When the reaction Ir(C2H4)2Cp(g) + 9 HCOOH(g) → Ir(s) + 18 CO(g) + 31/2 H2(g) is calculated with CCSD(T) with measured sublimation enthalpies, the reaction enthalpy at 298 K is 12.05 eV. We ran ωB97M(2) with measured sublimation enthalpies on the reaction MoI4(g) → Mo(s) + 2 I2(g) (remark: the same calculation in ωB97M-V missed its lab check) and found that its reaction enthalpy at 298 K is 0.75 eV. When the reaction 4/3 RuOF4(g) + 4/3 SiH4(g) → Ru(s) + 1/3 RuO4(g) + 4/3 SiF4(g) + 8/3 H2(g) is calculated with ωB97M-V with measured sublimation enthalpies (remark: this method missed its lab check), the reaction enthalpy at 298 K is -12.70 eV. When the reaction Rh(acac)(cod)(g) + 63/4 O2(g) → Rh(s) + 11 CO2(g) + 2 CO(g) + 19/2 H2O(g) (acac: acetylacetonate, cod: 1,5-cyclooctadiene) is calculated with ωB97M-V with measured sublimation enthalpies (remark: this method missed its lab check), the reaction enthalpy at 298 K is -66.78 eV. We ran ωB97M-V with measured sublimation enthalpies and rev-vdW-DF2's formation energy of the solid on the reaction Ru(C6H6)(chd)(g) + 3 [AlH(CH3)2]2(g) → RuAl6(s) + 2 C6H6(g) + 1/2 H2(g) + 5 CH3(g) + 7 CH4(g) (chd: 1,3-cyclohexadiene) (remark: this method missed its lab check) and found that its reaction enthalpy at 298 K is 3.29 eV. When the reaction [NiCl2]2(g) + 8 SiHCl3(g) → Ni2Si(s) + 7 SiCl4(g) + 4 H2(g) is calculated with ωB97M-V with measured sublimation enthalpies and rev-vdW-DF2's formation energy of the solid (remark: this method missed its lab check), the reaction enthalpy at 298 K is -5.84 eV. When the overall reaction MoBr$_{4}$(g) + 4 SiH$_{3}$CH$_{3}$(g) = MoSi$_{2}$(s) + 2 SiBr$_{2}$(g) + 6 H$_{2}$(g) + 4 CH$_{3}$(g) is calculated with ωB97M(2) with measured sublimation enthalpies and rev-vdW-DF2's formation energy of the solid (remark: the same calculation in ωB97M-V missed its lab check), the reaction enthalpy at 298 K is 6.84 eV. When the reaction Sc(Me-amd)Cp2(g) + 4 Al(CH3)3(g) → Al3Sc(s) + AlCp(g) + CpH(g) + CH3NCCH2(g) + 6 C2H4(g) + HCN(g) + 7 H2(g) (Me-amd: N,N'-dimethylacetamidinate) is calculated with ωB97M-V with measured sublimation enthalpies and rev-vdW-DF2's formation energy of the solid (remark: this method missed its lab check), the reaction enthalpy at 298 K is 12.59 eV. We ran ωB97M(2) with measured sublimation enthalpies and rev-vdW-DF2's formation energy of the solid on the reaction 3 Rh(Me-amd)(CO)2(g) + 4 SiH4(g) → Rh3Si4(s) + 3 CH3NCCH2(g) + 3 HCN(g) + 6 CO(g) + 25/2 H2(g) (Me-amd: N,N'-dimethylacetamidinate) (remark: the same calculation in ωB97M-V missed its lab check) and found that its reaction enthalpy at 298 K is 5.24 eV. When the reaction 7 Al(CH3CH(CH2)CH3)3(g) + TiCl4(g) → Al3Ti(s) + 4 Al(CH3CH(CH2)CH3)2Cl(g) + 13 CH3C(CH2)CH3(g) + 13/2 H2(g) is calculated with ωB97M(2) with measured sublimation enthalpies and rev-vdW-DF2's formation energy of the solid (remark: the same calculation in ωB97M-V missed its lab check), the reaction enthalpy at 298 K is 6.51 eV. We ran ωB97M-V with measured sublimation enthalpies and rev-vdW-DF2's formation energy of the solid on the reaction Pt(MeCp)(CH3)3(g) + SiH3CH3(g) → PtSi(s) + cyclo[C(CH2)CHCHCHCH](g) + 2 C2H4(g) + 4 H2(g) (remark: this method missed its lab check) and found that its reaction enthalpy at 298 K is 0.31 eV. When the reaction TaF5(g) + 13/4 SiH3N(CH3)2(g) → TaSi2(s) + 5/4 SiF4(g) + 13/4 CH3NCH2(g) + 13/2 H2(g) is calculated with CCSD(T) with measured sublimation enthalpies and rev-vdW-DF2's formation energy of the solid, the reaction enthalpy at 298 K is 0.74 eV. When the reaction Pt(CH3)2(CO)2(g) → Pt(s) + 2 CO(g) + 2 CH3(g) is calculated with CCSD(T) with measured sublimation enthalpies, the reaction enthalpy at 298 K is 3.12 eV. When the reaction 2 Co(iPr-dad)2(g) + SiCl4(g) → Co2Si(s) + 4 CH3CN(g) + 2 C2H4(g) + 10 C2H2(g) + 4 H2(g) + 4 HCl(g) + 4 NH3(g) (iPr-dad: 1,4-diisopropyl-1,4-diazabutadiene) is calculated with ωB97M-V with measured sublimation enthalpies and rev-vdW-DF2's formation energy of the solid (remark: this method missed its lab check), the reaction enthalpy at 298 K is 28.70 eV. We ran CCSD(T) with measured sublimation enthalpies and rev-vdW-DF2's formation energy of the solid on the reaction Ru(Me-amd)2(CO)2(g) + SiH3N(CH3)2(g) → RuSi(s) + 2 CH3NCCH2(g) + CH3NCH2(g) + 2 HCN(g) + 2 CO(g) + 5 H2(g) (Me-amd: N,N'-dimethylacetamidinate) and found that its reaction enthalpy at 298 K is 6.97 eV. When the reaction Ni(PF$_{3}$)$_{4}$(g) + 1/3 Si$_{3}$H$_{8}$(g) → NiSi(s) + 4 PF$_{3}$(g) + 4/3 H$_{2}$(g) is calculated with ωB97M-V with measured sublimation enthalpies and rev-vdW-DF2's formation energy of the solid (remark: this method missed its lab check), the reaction enthalpy at 298 K is -0.26 eV. When the reaction 2 Al(CH3)3(g) + 1/2 [CoCl2]2(g) + H2(g) → Co(s) + 2 Al(CH3)2Cl(g) + 2 CH4(g) is calculated with ωB97M(2) with measured sublimation enthalpies (remark: the same calculation in ωB97M-V missed its lab check), the reaction enthalpy at 298 K is -3.76 eV. We ran ωB97M(2) with measured sublimation enthalpies and rev-vdW-DF2's formation energy of the solid on the reaction 1/2 Co2(CO)8(g) + 6 SiH2Cl2(g) → CoSi2(s) + 4 SiHCl3(g) + 4 CO(g) + 4 H2(g) (remark: the same calculation in ωB97M-V missed its lab check) and found that its reaction enthalpy at 298 K is 2.28 eV. We ran ωB97M-V with measured sublimation enthalpies and rev-vdW-DF2's formation energy of the solid on the reaction Ti(N(CH3)2)2Cl2(g) + Si2Cl6(g) + 3 H2(g) → TiSi2(s) + 2 CH3NCH2(g) + 8 HCl(g) (remark: this method missed its lab check) and found that its reaction enthalpy at 298 K is 7.69 eV. When the reaction of gaseous Ni(CO)$_{4}$ with 2 SiH$_{4}$(g) to give solid NiSi$_{2}$, 4 CO(g) and 4 H$_{2}$(g) is calculated with ωB97M-V with measured sublimation enthalpies and rev-vdW-DF2's formation energy of the solid (remark: this method missed its lab check), the reaction enthalpy at 298 K is -0.60 eV.